When tetragonal RbLiCdSe2 (No. 119) (using the RbLiCdS2 cell parameters) is calculated with PBEsol, the computed minimum direct band gap is 1.591 eV.
We ran r²SCAN on rhombohedral Hf2WGa3 (No. 166) and found that its volumetric mass density is 12.20 g cm⁻³, its mean nearest-neighbour (NN) spacing is 2.757 angstrom, its length of lattice vector a is 5.227 angstrom, its lattice parameter c is 12.95 angstrom and its avg. NN distance at the Ga site (6 neighbors) is 2.620 angstrom.
When hexagonal Pt2Te (No. 194) is calculated with PBEsol, the ρ × λ parallel to the c axis is 8.451 10⁻¹⁶ Ω m².
We ran r²SCAN on rhombohedral lanthanum cobaltite and found that its volumetric mass density is 7.414 g cm⁻³, its mean nearest-neighbour (NN) spacing is 2.023 angstrom, its length of lattice vector a is 5.423 angstrom, its lattice parameter c is 12.97 angstrom and its average bond length from Co to its 6 closest atoms is 1.926 angstrom. Experimentally, it has a density of 7.3 g/cm³ (perovskite, from unit-cell volume) and a = 5.439, c = 13.162 Å (rhombohedral perovskite, powder, from nitrate gel, fired at 600 C, XRD).
When LaNi2Si (Pmmn) is calculated with HSE06, the lowest zone-center optical phonon frequency (negative if imaginary) is 64.63 cm⁻¹.
When tetragonal Sc2LaNi (No. 99) is calculated with PET-OMat-S (machine-learned potential), the formation energy per atom is -0.11 eV per atom.
We ran LDA on Ga5AlN6 (P3m1) and found that its mean atomic volume is 11.0 Å3/atom.
We ran PBEsol on rhombohedral B12AsP (No. 160) and found that its GH is 180.1 GPa, its VRH Young's modulus is 414.3 GPa, its highest Γ-point phonon frequency of the simulation cell is 1036 cm⁻¹, its ΔH_mix relative to B6P (R-3m) and B6As (R-3m) is 4.112 meV/atom, its Poisson's ratio (Hill) is 0.150 and its aggregate compressional wave velocity VP is 11.82 km/s.
When Zr4RhCu (Cmmm) (on the lattice of Ti4RhCu) is calculated with HSE03+SOC, the computed Eg is 0.00 eV.
When TiRh5 (Cmmm) (+1% uniaxial strain along [001]) is calculated with HSE06, the computed Eg is 0.00 eV.
When tetragonal Fr2NbSeCl5 (No. 107) is calculated with r²SCANh, the computed Eg is 2.59 eV.
We ran PBEsol on orthorhombic ordered Ba0.75Ca0.25 (No. 65) and found that its ρ(300 K) is 60.3 uOhm cm.
When monoclinic ordered FrCs0.5K1.5Br3 (No. 12) is calculated with r²SCAN+rVV10, the conduction-band effective mass is 0.36 m0.
When tetragonal Ca4Pt2FeNiN2 (No. 139) is calculated with PBEsol, the ΔH_mix relative to Ca2PtNiN (P4/mmm) and Ca2PtFeN (P4/mmm) is -29.31 meV/atom, the Poisson's ratio (Hill) is 0.275, the aggregate compressional wave velocity VP is 4.805 km/s, the S-wave velocity of the polycrystalline material is 2.678 km/s and the ΘD (elastic) is 346.0 K.
We ran HSE06 on SrMgZnAl (F-43m) (at 1.5 GPa) (remark: without LO-TO splitting) and found that its highest Γ-point phonon frequency is 228 cm⁻¹.
We ran HSE06 on tetragonal Co4Ga3Ge (No. 123) and found that its magnetic moment per atom is 0.42 μ_B/atom.
We ran HSEsol+SOC on orthorhombic YRhPtPd (No. 47) and found that its mean atomic volume is 16.2 Å3/atom.
When tetragonal SnGeSi4 (No. 119) (strained +1.2% in shear between [110] and [001]) is calculated with PBE0, the computed minimum direct band gap is 1.522 eV.
We ran PBEsol on VOsPt2 (P4/mmm) and found that its computed Eg is 0.00 eV.
When cubic ScNi4Au (No. 216) is calculated with r²SCAN, the length of lattice vector a is 6.755 angstrom, the volumetric mass density is 10.27 g cm⁻³, the mean nearest-neighbour (NN) spacing is 2.521 angstrom, the minimum first-shell distance around Au is 2.800 angstrom and the maximum distance from Au to its first-shell neighbors is 2.925 angstrom. In the lab, it shows a = 6.828 Å (MgSnCu4 type, X-ray powder diffraction).
When orthorhombic CaZr2TeO8 (No. 65) (-1.5% (001) biaxial strain) is calculated with r²SCAN+rVV10, the mean atomic volume is 12.5 Å3/atom.
When monoclinic Cu3AuSb8 (No. 12) is calculated with r²SCAN+SOC, the mean atomic volume is 23.9 Å3/atom.
When orthorhombic Ga3P2As (No. 44) is calculated with r²SCAN, the computed minimum direct band gap is 1.829 eV.
When hexagonal WNi2Al (No. 194) is calculated with PBEsol, the density of states within about 0.2 eV of the Fermi energy is 0.727 states/eV per atom, the GH is 104.1 GPa, the VRH Young's modulus is 271.2 GPa, the elastic tensor component C11 is 358.4 GPa, the elastic tensor component C12 is 161.8 GPa and the elastic tensor component C13 is 143.1 GPa.